DFT results

r²SCAN run on In3Sr5 (001) in I4/mcm, top layer a half-occupied layer of In, then 2 Sr finished: mean of the two principal surface stresses (tension positive) = -0.6 N/m
r²SCAN run on 3R-CaGe2 (10-11) in R-3m, top layer Ge, then Ca finished: mean of the two principal surface stresses (tension positive) = 0.3 N/m
r²SCAN run on Nb2Co7 in Fmmm, (001) surface, ending in 2 Co over Nb finished: mean of the two principal surface stresses (tension positive) = 1.1 N/m
r²SCAN run on RhSbS (210) in P2_13, top layer 2 Sb, then 2 Rh finished: mean of the two principal surface stresses (tension positive) = 0.7 N/m
r²SCAN run on Y2Ge3 (010) in Immm, top layer Ge, then Y2Ge finished: mean of the two principal surface stresses (tension positive) = 1.5 N/m
r²SCAN run on Rh2Sr (111) in Fd-3m, top layer a half-occupied layer of Rh, then Sr finished: mean of the two principal surface stresses (tension positive) = 1.9 N/m
r2SCAN+rVV10 run on SiSeS (001) in C2/m, top layer Se, then S finished: mean of the two principal surface stresses (tension positive) = 0.0 N/m
r²SCAN run on La3C3Cl2 (010) in P2_1/c, top layer C, then Cl finished: mean of the two principal surface stresses (tension positive) = 0.0 N/m